DFT results

With HSE06 hybrid DFT, we obtain for Eu2Zn4Si3Ge (Amm2) (remark: doubtful: it includes the strain energy of another functional's geometry) a heat of formation of -0.35 eV/atom.
With CAM-B3LYP, we obtain for the magnesium molybdenum nitride MgMoN$_2$ (P6$_3$/mmc) a calculated widest band gap in the vicinity of the Fermi level of 3.933 eV and a calculated HOMO-LUMO gap of 3.933 eV.
Calculations on phosphorus replacing tellurium (next to 4 Cd) in HgCd$_3$SeTe$_3$ (P3m1) (1 out of 12) with PBEsol+D3 (remark: doubtful: it includes the strain energy of another functional's geometry) yield a substitution energy E$_{sub}$ of 1.12 eV.
With optB88-vdW, we obtain for W substituting for V in AlB2-type VB2 (P6/mmm) (12.5% W) an electronic density of states near the Fermi level (within about 0.4 eV) of 0.408 states/eV per atom.
With r2SCAN meta-GGA, we obtain for intermetallic TiGa$_6$ (P6$_3$/mmc) a cell parameter a of 5.552 Å and a length of lattice vector c of 8.875 Å.
With r2SCAN+rVV10, we obtain for the (11-20) surface of chromium rhodium nitride Cr$_2$RhN (R3m) (film thickness 6.7 Å) an electron work function of 4.11 eV.
Calculations on a neutral Rb vacancy (site 3 of 3) in Rb3KCu2P2 (Pm) (32-atom cell) with PBEsol0 (remark: doubtful) yield a total spin moment m$_s$ of the cell of 1 Bohr magnetons.
Calculations on the (10-11) surface of iron antimonide Fe$_2$Sb$_3$ (R-3c) (film thickness 10.4 Å) with AM05 yield a calculated electronic band gap of 0.00 eV.
With r2SCAN meta-GGA, we obtain for the cesium rubidium gold oxide Cs$_3$RbAu$_4$O$_4$ (Imm2) (remark: doubtful) an orientationally averaged effective hole mass (harmonic average) of 5.050 m0.
Calculations on the (100) surface of CsPbBr3 (Cmcm) (8.9 Å film) with HSE06 hybrid DFT yield a calculated electronic band gap of 3.58 eV.
Calculations on As substituting for S (site 1 of 2) in 3R-MoS2 (R3m) (5.56% As) with DFT-LDA (remark: doubtful: the k-points may have missed a band edge, or a crossing of bands) yield a calculated widest band gap in the vicinity of the Fermi level of 0.659 eV.
With HSE06 hybrid DFT, we obtain for a neutral vacant indium site (site 2 of 3) in intermetallic Pd$_6$CuIn$_5$ (C2/m) (24-atom simulation cell, with respect to the elemental phases) (remark: doubtful: it includes the strain energy of another functional's geometry) an E$_f$ of 1.88 eV.